Computed values

tetragonal Cu2RuGa (P4/mmm) by r2SCAN → net spin moment 0.21 Bohr magnetons per atom
monoclinic TlCoScF6 (C2/m) by r2SCAN+U → CBM effective mass 1.60 m_0
orthorhombic BaAg6In6 (Immm) by r2SCAN → volume 22.0 Å³/atom
BaMg(SO4)2 (R-3) by r2SCAN → m*_DOS (electrons) 0.50 m_0, effective density of states at the conduction band edge at 300 K 8.9e+18 per cm³, energy separation to the next conduction band 0.90 eV, hole effective mass 5.0 m_0, hole DOS mass mdh 7.8 m_0, effective DOS Nv (T = 300 K) 5.5e+20 per cm³
rhombohedral SrAm2(PO4)2 (R-3m) by r2SCAN → ab-plane hole mass 20 m_0
orthorhombic tungsten mononitride (WN) (Pnma) by r2SCAN → ε′(633 nm) -0.09, imaginary part of the relative permittivity at 633 nm 27
orthorhombic sodium tetrathiotantalate (Na3TaS4) (Fdd2) by r2SCAN → number of 5d electrons per tantalum atom in filled states 3.6, number of 3p electrons per sulfur atom in filled states 4.9, DOS-weighted average of E − E_VBM over occupied S 3p states -1.50 eV
trigonal RbSnSbI6 (P312) by r2SCAN+rVV10 → magnitude of CQ(I) 520 MHz, frequency of the uppermost I NQR line 138 MHz